amorphous InGaZnO4, O atom (neighbours Ga at 1.89 Å (which has 5 O), In at 2.07 Å (6 O), In at 2.28 Å (6 O), In at 2.52 Å (6 O)), defect-free, quenched sample 1
functional: LAK ΔSCF on r2SCAN geometries
remark: not checked against measurements; a learned potential made the glass
ΔEB(O 1s) with respect to the pristine-film O average: -0.43 eV

atomistic model 2 of SiO2 on the (001) surface of silicon, O atom (bonded to 2 Si at 1.67 to 1.68 Å with an angle of 142°; 2.9 Å from the defect's centre; 2.0 Å into the Si from the interface) at a regular Si-Si bond with added 2 H (charge 0; 1.3 Å into the Si from the interface) in a stack
functional: r2SCAN ΔSCF on HSE06 geometries
remark: atoms' shifts narrowly missed their lab check; one small model of the interface; atoms move off their sites; the named bond stays whole, and another breaks
change in the same atom's O 1s binding energy on introducing the defect: -0.04 eV

α-cristobalite SiO2(101) with 4.9 single silanols per nm², O atom (in a molecule with no bond to the surface; bonded to C; accepting 2 H bonds from O) of intact adsorbed hexafluoroacetylacetone (enol), coverage 0.61 per nm²
functional: PBEsol ΔSCF on r2SCAN+rVV10 geometries
remark: not checked against measurements
core-level O 1s binding-energy shift (relative to O bonded to C in gaseous Hhfac): -0.04 eV

glassy Ga2O3, O atom (neighbours Ga at 1.85 Å (which has 4 O), Ga at 1.89 Å (5 O), Ga at 2.04 Å (5 O); 2.37 Å from the defect) at an O vacancy (charge +2; the missing O was bonded to 3 Ga; nearest metals Ga at 2.1 Å, Ga at 2.1 Å, Ga at 2.3 Å, Ga at 2.7 Å and Ga at 3.1 Å)
functional: HSE06 ΔSCF on r2SCAN geometries
remark: not checked against measurements; a learned potential made the glass; without the cell's charged background, about 0.2 eV higher per unit of positive charge
ΔEB(O 1s) with respect to the pristine-film O average: 0.23 eV

bare Mo(110), O atom (bonded to C and Si, and to Mo of the surface) of intact adsorbed SiMe3(OMe), coverage 0.89 per nm²
functional: PBEsol ΔSCF on r2SCAN+rVV10 geometries
remark: not checked against measurements
core-level O 1s binding-energy shift (relative to O bonded to C and Si in gaseous SiMe3(OMe), after adding the adsorbate-free surface's work function): 0.12 eV

monoclinic HfO2 [P21/c], interstitial O, charge 0, on the O site with 3 Hf at 2.04 to 2.14 Å, atom: O with 1 O at 1.49 Å and 3 Hf at 2.18 to 2.46 Å, part of the defect
functional: PBEsol ΔSCF on r2SCAN geometries
remark: such values missed their lab check
O 1s BE shift referenced to the mean over O sites in the pristine host: 2.06 eV

Si(100)-(2×1) with one OH and one H coadsorbed on each dimer in a non-alternating arrangement along the row, O atom (in C5H8O2; bonded to H and C; accepting an H bond from O, donating an H bond to O) of reacted acetylacetone (enol) (inserted into a surface Si-Si bond), adsorbed at an areal density of 0.85/nm²
functional: HSE06 ΔSCF on r2SCAN+rVV10 geometries
remark: not checked against measurements; other products may be lower
core-level O 1s binding-energy shift (relative to O bonded to H and C in gaseous Hacac): -1.07 eV